First-principles data

| formula | space group | case | functional | remark | formation enthalpy [eV] |
|---|---|---|---|---|---|
| CuPt-type PdAg | - | neutral silver vacancy, 32-atom cell, Pd-rich | r2SCAN | - | 1.03 |
| NbPd5Zn | P4/mmm, no. 123 | neutral zinc vacancy, 28-atom cell, from the pure elements | HSE06 | doubtful: it includes the strain energy of another functional's geometry | 2.70 |